At the DFT-r2SCAN level, Y₂CuZn₃ (Pmm2) shows a Vzz(Cu) of 7.17 ×10²¹ V/m², an electric field gradient asymmetry η at the copper nucleus of 0.16, a magnitude of CQ(Cu) of 38.1 MHz and a Cu NQR frequency ν_NQR (highest line) of 19.1 MHz.

According to r2SCAN+rVV10, SrIrSb₂ (Cmcm) has a volume of 25.7 Å³/atom.

At the r2SCAN+rVV10 level, C18H14FNO2 (P-1) shows a volume of 9.3 Å³/atom.

According to r2SCAN+rVV10, Sr₃AsN (C2/m) has a ⟨V_Bader⟩(Sr) of 20.8 Å^3, a ⟨V_Bader⟩(As) of 50.5 Å^3 and a ⟨V_Bader⟩(N) of 17.9 Å^3.